{"compound": "hexagonal TaSi₂ (tantalum disilicide)", "space_group": "P6₂22, no. 180", "system": "Mo_Ta, rich limits set by the pure elements or spontaneous vacancies, ignoring other compounds", "method": "r2SCAN", "remark": "not checked against measurements", "E_sol(Mo), Ta-rich, μ_Mo = E_bulk(Mo) [eV]": 0.22, "E_sol(Mo), Si-rich, μ_Mo = E_bulk(Mo) [eV]": -1.16}
{"compound": "hexagonal Ru (ruthenium metal)", "space_group": "P6₃/mmc, no. 194", "system": "Mo_Ru", "method": "r2SCAN", "remark": "not checked against measurements", "Mo defect formation energy (reference: elemental bulk Mo) [eV]": -0.24}
{"compound": "orthorhombic NiSi (nickel monosilicide)", "space_group": "Pnma, no. 62", "system": "Bᵢ, most stable site, B next to 4 Si and 6 Ni, B taken from α-rhombohedral B", "method": "PBEsol on rescaled r²SCAN geometries", "remark": "not checked against measurements", "solution energy without ZPE correction [eV]": 1.96}
{"compound": "cubic Mo (molybdenum)", "space_group": "Im3̄m, no. 229", "system": "B–vacancy complex, B next to 13 Mo, including the vacancy's formation, B taken from α-rhombohedral B", "method": "RPBE on rescaled r²SCAN geometries", "remark": "not checked against measurements", "solution energy without ZPE correction [eV]": 1.95}